Computed values

Formula	Symmetry	System	Method	Result
tetragonal Sr₂RuSnO₆	P4/mmm, No. 123	under 5 GPa	r2SCAN meta-GGA	unit-cell parameter a 5.632 Å; unit-cell edge length c 3.952 Å; volumetric mass density 6.503 g cm⁻³; mean NN distance 2.139 Å; distance from ruthenium to the closest atom in its first coordination shell 1.970 Å; longest Ru–X distance (X = first-shell neighbor) 1.976 Å
hexagonal WTaTe₄	P6̄m2, No. 187	+3% (0001) biaxial strain	rev-vdW-DF2	unit-cell parameter a 3.713 Å; unit-cell edge length c 13.71 Å; volumetric mass density 8.880 g cm⁻³; mean NN distance 2.790 Å; distance from tungsten to the closest atom in its first coordination shell 2.771 Å; longest W–X distance (X = first-shell neighbor) 2.771 Å